r²SCAN run on ordered Al0.125Sc0.75In0.125N (C2/m) finished: average Al-site bond length (6 nearest neighbors) = 2.166 angstrom
GW (G0W0@HSE06) run on Hf2Ni2AlAs (I-42d), +2% uniaxial strain along [001], other dimensions held finished: calculated bandgap energy = 1.01 eV